Calculated properties

ωB97M-V/SMD//B3LYP-D4 gives the wet-etch step in which H3PO4 in water breaks the Ga-P bond of the GaP cluster model Ga(OH)2(H2O)-PH2 (microsolvated by 6 extra waters, 1 mol/L etchant, metal binds the entering ligand first) (remark: this method missed its lab check; the metal has fewer neighbors than in many solids, so may react far more easily than its film; the metal may hold too few waters; ωB97M-V's barriers on metals are below measured ones) a Gibbs energy of activation at 25 °C taken as the largest increase from the reactants or any preceding minimum of 69.0 kJ mol⁻¹ and a log10 of the Eyring rate constant per bond (s⁻¹) at 25 °C and 1 M etchant of 0.7.
HSE06 on r2SCAN geometries predicts that an extra W atom in amorphous GeSe (mean over cells' lowest sites) (remark: not checked against measurements; a learned potential made the glass; inside a band) has a transition level ε(6+/5+) measured from the VBM of -0.25 eV and a transition level ε(5+/3+) measured from the VBM of -0.10 eV.
DFT (r2SCAN) predicts that magnesium-site lithium adjacent to magnesium-site boron in MgO [Fm-3m] (charge 0, Cs symmetry, local vibrational mode: the 3rd highest of 4, mostly of atoms other than the defect's B and Li) (remark: its lab check passed, but had no case like this) has a change in harmonic wavenumber when the defect's boron-11 atom is replaced by boron-10 of 2.1 1/cm.
PBE0-D3(BJ)//ωB97X-D3(BJ) predicts that an intermediate of the gas-phase protolysis ScCp3 + N2H4 → Sc(NH2NH)Cp2 + CpH (multiplicity = 1, with the newly formed Sc-N bond, the pre-existing H-N bond and no other reacting bond) (remark: not checked against measurements) has an enthalpy at 298 K with respect to the infinitely separated reactants of -35.0 kJ mol⁻¹.
PBEsol on r2SCAN geometries predicts that tantalum-site chromium in Ta2C [P-3m1] has a magnetic moment on the Cr atom of 0 Bohr magnetons.
harmonic transition-state theory on r2SCAN+rVV10//rev-vdW-DF2 predicts that the reaction dmap* → CH3N(CH3)CH2C(CH3)O* + H* on Ni-terminated δ-Ni2Si(100) (axes b < a < c) precovered with 15.3 Si per nm² (1.05 nm² cell, dmap: 1-dimethylamino-2-propoxide) (remark: the same calculation in rev-vdW-DF2 missed its lab check on clean surfaces' barriers; a structure isn't fully relaxed) has a log10 k_f(200 °C) in s⁻¹ of -5.1, a log10 k_f(300 °C) in s⁻¹ of -1.8 and a log10 k_f(400 °C) in s⁻¹ of 0.4.
DFT (PBEsol) gives diffusion of the pair of substitutional Zn and a vacancy on Si sites along the (110) twin boundary in MnP-type NiSi (remark: not checked against measurements) an E_seg relative to the same defect in bulk NiSi (negative = bound) of -0.97 eV.
rev-vdW-DF2 gives the reaction SiH2I2* → SiHI2* + H* on Si-terminated Mo3Si(110) precovered with 8.9 Cl per nm² (1.35 nm² cell) (remark: not checked against measurements; it may split as it lands; the surface itself rearranges) a ΔE_rxn (species adsorbed separately) of 0.81 eV.
rev-vdW-DF2 predicts that an ordered monolayer of the carboxylic acid C19H38O2 (R-COOH → RCOO* + H*, R = octadecyl, H* on a surface anion) on pristine m-ZrO2(001) (grafting density 2.48 molecules/nm², 2 per simulation cell) (remark: this kind of calculation missed its lab check; includes a rearrangement of the surface) has a z_max(molecules) − z_max(uncoated surface), excluding H atoms of 11.6 angstrom.
r2SCAN with a full core hole gives an O atom (of a hydroxyl; neighbours Zn at 1.94 Å (which has 4 O), In at 2.29 Å (5 O), In at 2.33 Å (6 O); H at 0.969 Å; 0.97 Å from the defect) at interstitial H (charge +1; as a hydroxyl; nearest metals Zn at 2.3 Å, Zn at 2.5 Å, In at 2.6 Å, In at 2.8 Å and In at 2.8 Å) in amorphous In-Ga-Zn-O (In:Ga:Zn = 3:1:1) (1 eV broadening applied, energy calibrant: measured ZnO peak) (remark: such values missed their lab check; a learned potential made the glass; includes a lasting rearrangement of the glass) an oxygen K-edge XAS onset (0.25 Mb cross-section threshold) of 533.23 eV, a center of mass of the O K-edge XAS spectrum between 528 and 548 eV of 539.53 eV, a position of the 1st of 3 absorption peaks at the O K edge of 535.5 eV, an energy of the 2nd of 3 peaks in the O K-edge XANES of 538.2 eV and an O K-edge XANES peak position (peak 3 of 3) of 545.0 eV.
rev-vdW-DF2 gives an ordered monolayer of the amine C18H39N (R-NH2 → RNH2*, R = octadecyl) on bare β-Ga2O3(010) (2.91 molecules per nm², 2 per cell) (remark: this kind of calculation missed its lab check; such changes were mostly too negative; includes a rearrangement of the surface) a coating-induced vacuum level shift without band bending of -1.77 eV.
LC-ωPBE-D3(BJ)/SMD//B3LYP-D4 predicts that the aqueous cleavage of the Zn-O bond of Zn(OH)(H2O)2-OZn(OH)(H2O)2 (a cluster model of an oxide of In, Ga, Zn or Sn, such as IGZO or ITO) by HO2⁻ (keeping its O-O bond) (microsolvated by 3 extra waters, 1 mol/L etchant, metal binds the entering ligand first) (remark: this method missed its lab check; in ωB97M-V/SMD it lies below a neighboring minimum, so is no barrier from that side; includes the metal's uptake of water; the metal may hold too few waters; forms with a further bridge, which can be much lower, were left out) has a G(TS1) − G(separated reactants) for Zn–O bond formation with H transfer at 25 °C of -25.4 kJ mol⁻¹.
r2SCAN ΔSCF on r2SCAN+rVV10 geometries predicts that a Ti atom (in Cl3Ti; bonded to 3 Cl, and to Si of the surface) of the adsorbed product of the step Si-H* + TiCl4 → Si-TiCl3* + HCl on H-terminated Si0.5Ge0.5(100)-(2×1) (one H per dimer atom) (areal coverage of 0.82 per square nanometer) (remark: its lab check passed, but had no case like this; one random arrangement of the alloy; its calibration, in a metal, may not carry over; the product may have lower forms; less sure, as electrons probably drifted into a level that the hole pulls down; less sure for a transition metal in a compound) has a Ti 2p3/2 binding energy (referenced to the vacuum level of the adsorbate-free surface, calibrated to one measured line) of 460.87 eV.
DFT (r2SCAN) gives sulfur-site nitrogen in 2H-WS2 [P63/mmc] (spin magnetic moments of 1 and 0 μB in charge states 0 and -1, respectively) (remark: depends on the cell's size; such values missed their lab check) a Franck–Condon relaxation energy in charge state 0 after a vertical transition from charge state -1 of 0.01 eV, a S (q = 0, from the q = -1 geometry) of 0.54, a ħΩ (charge 0, 0/-1 configuration coordinate) of 23 meV, a Franck–Condon relaxation energy in charge state -1 after a vertical transition from charge state 0 of 0.01 eV, a S (q = -1, from the q = 0 geometry) of 0.54 and a ħΩ (charge -1, 0/-1 configuration coordinate) of 24 meV.
r2SCAN+rVV10 predicts that the reaction AsH3(g) + Cl* → AsH2* + HCl(g) (exchange with a surface group; the molecule's H atom bonds to the surface group's Cl atom, and the rest of the molecule stays on the surface) at a surface In atom on InP(111)A-2×2, otherwise clean (neighbouring P site occupied by H, cell area 1.80 nm²) (remark: the saddle may be that of another motion) has a QTAIM (Bader) charge of the reacting In atom at the transition state of 0.94 e, a QTAIM (Bader) charge of the reacting Cl atom at the transition state of -0.34 e, a QTAIM (Bader) charge of the reacting As atom at the transition state of 0.17 e and a QTAIM (Bader) charge of the reacting H atom at the transition state of 0.34 e.
r2SCAN+rVV10 gives the reaction Si-C + HCl → Si-Cl + H-C of one molecule with one Si-C bond in amorphous Si40C44H60 (SiC:H, [H] = 42 at.%) (averaged over 3 representative bonds) (remark: this method missed its lab check on reaction energies; the glass is a bond-switching model; many such bonds gave no path) an energy of reaction from the separated gas molecule and glass, negative when energetically favored of 0.84 eV.
ωB97X-D3(BJ) predicts that the gas-phase ligand exchange Ni(EtCp)2 + AlCl3 → Ni(EtCp)Cl + Al(EtCp)Cl2 has a Ni–C interatomic distance for the bond that reacts in the first reactant of 2.18 angstrom, a Mayer bond order (MBO) of the reactive Ni–C bond in the first reactant of 1.85, a Hirshfeld stockholder charge of the first reactant's nickel atom of 0.22 e, a length of the reacting Al–Cl bond in the second reactant of 2.07 angstrom, a MBO of the reacting Al–Cl bond in reactant 2 of 1.27 and an aluminum partial charge in reactant 2 (Hirshfeld scheme) of 0.54 e.
DFT (r2SCAN) gives interstitial N in zinc-blende GaAs [F-43m] (charge 0, C2v symmetry, local vibrational mode: the highest of 3, mainly a stretch of As-N) a kinetic energy distribution (KED) fraction for the N atom in the defect of 0.87, a squared amplitude of the normalised mass-weighted eigenvector on one As atom at a distance of 1.79 Å from the defect N of 0.12 and a displacement angle θ relative to ⟨100⟩ (defect N) of 3 deg.
rev-vdW-DF2//r2SCAN+rVV10 gives the reaction Zr* + 4 F* + 4 C2H6(g) → Zr vacancy + Zr(C2H5)4(g) + 4 HF(g) at a top Zr atom (originally bonded to 6 F) on β-phase ZrF4(-111) (A = 1.80 nm² per surface cell) (remark: r2SCAN+rVV10 missed its lab check on which materials etch) a total reaction energy per atom removed of 12.11 eV.
r2SCAN+rVV10 gives In/P co-substituted anatase TiO2 with 1 In and 1 P on the Ti sublattice per 16 f.u. (cell relaxed to zero stress, most favorable configuration found, in space group Pm) (remark: not checked against measurements) an effective coordination number of In of 4.8, a maximum indium offset with respect to its site in the ideal structure of 0.05 angstrom, a mean distance between phosphorus and its coordinating neighbours of 1.554 angstrom, a minimum first-shell bond length R_min of P of 1.542 angstrom, an effective coordination number of P of 4 and a maximum phosphorus offset with respect to its site in the ideal structure of 0.47 angstrom.
DFT (PBEsol) predicts that the band of the C-H stretch of CH3 bonded to O (the highest in wavenumber of 3 such; one mode per cell) at the reacting site before the step OMe* + H* → MeOH (earlier: MeOH dissociates at a bond to H) on clean Ir(111) surface (A_cell = 1.0 nm²) (remark: not checked against measurements) has an IR intensity per cell from the dynamic dipole normal to the surface of 11 km/mol.
hybrid DFT (HSE06) predicts that Mn on La's site in hexagonal La2O3 [P-3m1] (charge 0, spin 2, about C1 symmetry, nucleus: O with 3 La at 2.28 to 2.34 Å, 3.15 Å from the atom with the most spin) has an isotropic hyperfine parameter a for ¹⁷O of -1.57 MHz, a ¹⁷O dipolar hyperfine coupling T (A∥ = a_iso + 2T) of -0.74 MHz, a ¹⁷O quadrupole coupling constant of 1.06 MHz, an EFG asymmetry parameter η of 0.88, a net spin within the atom's Voronoi cell of 0.014 electrons and a PAW-sphere s spin population of the atom of 0.001 electrons.
hybrid DFT (HSE06) gives a nitrogen vacancy adjacent to silicon-site hafnium in beta-Si3N4 (3-fold Si-coordinated N site, mean distance 1.73 Å, total magnetic moment 1 μB for q = +2 and 0 μB for q = +1) (remark: one charge is never the lowest (negative U)) a transition level ε(2+/+) measured from the VBM of 0.13 eV and a transition level ε(2+/+) measured down from the CBM of 5.63 eV.
PBEsol on r2SCAN+rVV10 geometries predicts that the Al(111)/w-AlN(0001)/Al(111) capacitor in short circuit (8 cation planes thick, fcc Al strained to fit the film, abrupt single-domain model, polarized from bottom to top, with one N vacancy in the outermost layer at the top interface, one per 58 Å², neutral cell) (remark: not checked against measurements; an electrode reconstructed) has an uncorrected E_form per vacancy with μ set by N2 at 0 K of 3.93 eV.
HSE06 on r2SCAN geometries predicts that an extra Co atom in amorphous Zn2SiO4 (charge +1, Fermi level at mid-gap, mean over cells' lowest sites) (remark: not checked against measurements; a learned potential made the glass; charge or spin leaves the guest in some cells; an electronic state is unsure) has an insertion energy relative to an isolated Co atom of -3.80 eV.
r2SCAN+rVV10 gives a free-standing (110) slab of monoclinic (P21/c) Hf0.5Zr0.5O2 with 8 cation layers (Hf and Zr on alternating planes, each surface covered with 3 NH3 per 38 Å² cell) (remark: not checked against measurements; some molecules are loosely bound and turn easily; sensitive to the arrangement of H) a layer-resolved ECoN, cation layer 1 from the higher-E_vac surface of 6.4, a layer-resolved ECoN, cation layer 2 from the higher-E_vac surface of 6.8, a layer-resolved ECoN, cation layer 3 from the higher-E_vac surface of 6.7, a layer-resolved ECoN, cation layer 4 from the higher-E_vac surface of 6.7, a layer-resolved ECoN, cation layer 5 from the higher-E_vac surface of 6.7 and a layer-resolved ECoN, cation layer 6 from the higher-E_vac surface of 6.7.
DFT (r2SCAN) predicts that an O atom (bonded to 1 In and 3 Ga; to 1 In and 2 Ga without the defect; 2.59 Å from the defect) at interstitial H (charge -1; as H on metal; nearest metals Ga at 1.9 Å, Ga at 2.0 Å, In at 2.0 Å, Zn at 2.6 Å and In at 3.3 Å) in amorphous In-Ga-Zn-O (In:Ga:Zn = 2:3:1) (remark: such values missed their lab check; a learned potential made the glass; usually not the lowest form at this charge) has an electric quadrupole coupling constant C_Q of the O-17 nucleus of -3.34 MHz and an EFG asymmetry parameter η of 0.51.
hybrid DFT (HSE06) predicts that an O dangling bond (backed by one Si) with Cl in place of the O near the interface of SiO2 on Si0.75Ge0.25(110) strained to Si (5.8 Å deep in a-SiO2, measured from interface 1) (remark: one site in one model; not checked against measurements) has a passivation energy relative to molecular Cl2 and O2, E_F at Si0.75Ge0.25 mid-gap, negative when exothermic of -0.21 eV.
rev-vdW-DF2 predicts that subsurface Cl interstitial in Rh(110) (Cl areal density 1.6 nm⁻², energetically preferred site between 2.15 and 4.3 Å deep) (remark: this method missed its lab check on pure metals; metastable, as a structure with a displaced host atom lies over 1 eV lower) has a ΔE_abs(Cl) vs. HCl(g) − ½ H2(g) (< 0 exothermic) of 6.19 eV and a ΔE relative to on-surface Cl of 7.62 eV.
hybrid DFT (HSE06) gives a threefold-coordinated Ga with a dangling bond, bonded to two Sb and one O, near the interface of Al2O3 on the Ga-terminated GaSb(001) surface (GaSb side, 0.0 Å from interface 1, i.e. the upper (001) face of GaSb with cation termination meeting Al2O3) (remark: one site in one model; a metastable level; this method failed its lab check on Si and SiC; includes rebonding) a vertical trap level above E_V of GaSb, charge state 0 → -1 of 0.80 eV, an E_relax after vertical transition (0 → -1) of 0.52 eV and a 1D configuration coordinate offset ΔQ, charge states 0/-1 of 6.0 amu^½ Å.
DD-PBE0 on HSE06 geometries gives germanium-site zinc in rutile GeO2 (charge -1, spin 1/2, about D2h symmetry, nucleus: Ge with 6 O at 1.87 to 1.91 Å, 5.74 Å from the atom with the most spin, mean of 2 alike) (remark: the isotropic part lacks core polarization) an isotropic component of the germanium-73 hyperfine tensor of 1.04 MHz and a ⁷³Ge axial hyperfine parameter b (defined by A∥ = a + 2b) of -0.01 MHz.
PBEsol on HSE06 geometries gives oxygen-site chlorine adjacent to aluminum-site calcium in α-Al2O3 [R-3c] (charge +2, spin 1, about C1 symmetry, nucleus: Ca with 7 O at 2.09 to 2.84 Å and 1 Cl at 2.50 Å, part of the defect, 4.04 Å from the atom with the most spin) a C_Q(⁴³Ca) of -3.88 MHz and a net spin within the atom's Voronoi cell of 0.034 electrons.